Computed values

At the PET-OMat-S (machine-learned potential) level, neutral antisite Y on the Cr sublattice (YCr) in tetragonal CrMnSi2Y (I-4m2) (25-atom simulation cell, with respect to the elemental phases) shows a defect formation enthalpy ΔH_f of 1.7 eV.